DFT results

CoRu₂ (P3̄m1) by MS-B86bl (remark: doubtful: it includes the strain energy of another functional's geometry) → formation enthalpy 0.20 eV atom⁻¹
Zn₄AgSr₅ (P4/mmm) by HSE06 hybrid DFT (remark: doubtful: it includes the strain energy of another functional's geometry) → formation enthalpy -0.13 eV atom⁻¹
LaLu₃O₄Bi₄S₈ (I4mm) by mBEEF (remark: doubtful: it includes the strain energy of another functional's geometry) → formation enthalpy -1.79 eV atom⁻¹
SnMgSi₂O₆ (R3), freestanding sheet, 1-layer by r2SCAN-L (remark: doubtful: it includes the strain energy of another functional's geometry) → formation enthalpy -2.38 eV atom⁻¹
Pt6Zn8Al (R-3) by optPBE-vdW (remark: doubtful: it includes the strain energy of another functional's geometry) → formation enthalpy -0.46 eV atom⁻¹
Ge₂SbSe₃ (P2₁/m) by r2SCAN+SOC (remark: doubtful: it includes the strain energy of another functional's geometry) → formation enthalpy -0.14 eV atom⁻¹
Sn₃Br₂I₄ (P3̄m1) by rVV10 → formation enthalpy -0.94 eV atom⁻¹
Ga2Al3As3Sb2 (I-4m2) by PET-MAD-S 1.6 (machine-learned potential) → formation enthalpy -0.38 eV atom⁻¹
ordered Cs₀.₅Rb₀.₅S (Imm2) by PBEsol+D3 (remark: doubtful: it includes the strain energy of another functional's geometry) → formation enthalpy -1.04 eV atom⁻¹
Ta2W3C5 (P-6m2) by r2SCAN meta-GGA → formation enthalpy -0.25 eV atom⁻¹
MgLaCu2 (P63/mmc) by r2SCAN meta-GGA → formation enthalpy -0.15 eV atom⁻¹
Ni₃CoFe₂ (P3̄m1) by r2SCAN-L (remark: doubtful: it includes the strain energy of another functional's geometry) → formation enthalpy 0.02 eV atom⁻¹